Simulation summary

Crystal, System, Functional, Remark, Quadrupole coupling C_Q of ⁷¹Ga [MHz]
"InGaZnO₄ (amorphous, quench rate = 270 K/ps)", "Ga atom (bonded to 4 O; 3.81 Å from the defect) at interstitial H (charge +1; as a hydroxyl; nearest metals Zn at 2.3 Å, Zn at 2.4 Å, Ga at 2.5 Å, Ga at 2.8 Å and In at 3.2 Å)", HSE06 on r2SCAN geometries, such values missed their lab check; a learned potential made the glass, -9.2